DFT results

Ag2HfO5Si [P212121] was studied in DFT-r2SCAN, where its magnetic moment per atom equals 0.00 μB per atom.

Within DFT-r2SCAN, Mg2S8ScTi3 [R-3m] is found to have a volumetric mass density of 2.88 g/cm3, an energy relative to the most stable decomposition products of 56 meV atom⁻¹, a cohesive energy (E_coh) of 4.92 eV per atom and a total DOS at the Fermi energy of 0.18 per eV per atom.

BN6P3 [P1] was studied in DFT-HSE06, where its calculated Eg^dir equals 5.45 eV.

the (1 1 1) AlCuNd2O6 surface [P21/c] was studied in DFT-r2SCAN, where its surface energy γ equals 1.39 J m-2.

Ba2CrN4Sc [P-1] was studied in DFT-r2SCAN, where its atomic volume equals 16.9 Å3/atom.

Within DFT-r2SCAN, N5NbSrZr2 [Pbca] is found to have a formation energy from the elements of -1.57 eV per atom.

KMnP [P63/mmc] was studied in DFT-HSE06, where its calculated Eg^dir equals 1.65 eV.

Within DFT-r2SCAN, Cu3MoO3 [C2/m] is found to have a volumetric mass density of 6.18 g/cm3, an energy relative to the most stable decomposition products of 53 meV atom⁻¹, a cohesive energy (E_coh) of 4.83 eV per atom and a total DOS at the Fermi energy of 0.17 per eV per atom.

Within r2SCAN+U, NiW2O6 [P42/mnm] is found to have an atomic volume of 11.1 Å3/atom.

Co4GeMn2P [I41/amd] was studied in DFT-r2SCAN, where its shear elastic modulus equals 101 GPa and its elastic modulus (E) equals 264 GPa.

Within DFT-r2SCAN, B3Cr2La2 [P-1] is found to have a calculated band gap of 0.00 eV.

Within r2SCAN+rVV10, Au5CuSe3 [P1] is found to have a volumetric mass density of 11.38 g/cm3, an energy relative to the most stable decomposition products of 27 meV atom⁻¹, a cohesive energy (E_coh) of 3.53 eV per atom and a total DOS at the Fermi energy of 0.30 per eV per atom.

ordered Ta0.5Nb1.5VSe8S [Pm] (double counting: fixed, bands: pbesol, kelvin: 400) was studied in PBEsol+DMFT at 400 K with a fixed double counting, where its magnetic-ion PDOS normalized to the total DOS at the poorer DMFT gap edge (0 when the gap is absent or determined by a wide band) equals 0.00 %.

the (1 0 1) Nb2PtRh4Ru surface [I4/mmm] was studied in DFT-r2SCAN, where its surface energy γ equals 2.46 J m-2.

La3Sm2ErTh5O17 [R3m] was studied in r2SCAN0 (remark: 4f moments left out), where its magnetic moment per atom equals 0.07 μB per atom.

MgNi2Al [Fm-3m] was studied in DFT-PBEsol, where its volumetric mass density equals 5.60 g/cm3, its energy relative to the most stable decomposition products equals 43 meV atom⁻¹ and its total DOS at the Fermi energy equals 0.53 per eV per atom.

Within DFT-r2SCAN, Lu2MoO5 [Pnma] is found to have a formation energy from the elements of -3.07 eV per atom.

the (1 1 2) LuRu4Sn2Ta surface [P4/mmm] was studied in DFT-r2SCAN, where its vacuum work function equals 4.18 eV.

ordered NiGa0.5Al1.5O4 [P4122] was studied in DFT-r2SCAN, where its atomic volume equals 9.4 Å3/atom.

NbSe4Sn [P2/m] was studied in optB86b-vdW, where its formation energy from the elements equals -0.59 eV per atom.

Within DFT-r2SCAN, AlAu2Sc [Fm-3m] is found to have a volumetric mass density of 11.01 g/cm3, a cohesive energy (E_coh) of 4.35 eV per atom and a total DOS at the Fermi energy of 0.44 per eV per atom.

Within DFT-r2SCAN, BaMgTe3 [P21/c] is found to have a volumetric mass density of 4.72 g/cm3 and a cohesive energy (E_coh) of 3.31 eV per atom.

Co2MnAl [Fm-3m] was studied in DFT-r2SCAN, where its calculated band gap equals 0.00 eV.

Within DFT-r2SCAN, PV3 [P42/n] (no spin) is found to have a formation energy from the elements of -0.74 eV per atom.

CuRu2Sn [Fm-3m] was studied in DFT-r2SCAN, where its atomic volume equals 14.7 Å3/atom.

MnN4PrZn3 [I4/m] was studied in DFT-r2SCAN, where its formation energy from the elements equals -0.44 eV per atom.

Within DFT-r2SCAN, ScGe2 [Cmcm] is found to have a volumetric mass density of 5.72 g/cm3, a cohesive energy (E_coh) of 4.50 eV per atom and a total DOS at the Fermi energy of 0.37 per eV per atom.

Within r2SCAN+U, IrO5V2 [Pm] is found to have a formation energy from the elements of -1.99 eV per atom.

Within DFT-r2SCAN, N2TaTi2 [Cmc21] is found to have a volumetric mass density of 8.83 g/cm3, an energy relative to the most stable decomposition products of 31 meV atom⁻¹, a cohesive energy (E_coh) of 6.92 eV per atom and a total DOS at the Fermi energy of 0.49 per eV per atom.

Mg2P2O6·10H2O [Cm] was studied in r2SCAN+rVV10, where its atomic volume equals 8.1 Å3/atom.

As measured, Al2O3 (R-3c) has a formation enthalpy of -1675.7 kJ/mol, or -3.4735 eV/atom (corundum, single crystal, 298.15 K, combustion calorimetry). sapphire (Al2O3) was studied in r2SCAN+rVV10, where its formation energy from the elements equals -3.37 eV per atom.

Within r2SCAN+rVV10, AuF2Sb [C2] is found to have a volumetric mass density of 8.41 g/cm3, an energy relative to the most stable decomposition products of 33 meV atom⁻¹, a cohesive energy (E_coh) of 3.74 eV per atom and a total DOS at the Fermi energy of 0.10 per eV per atom.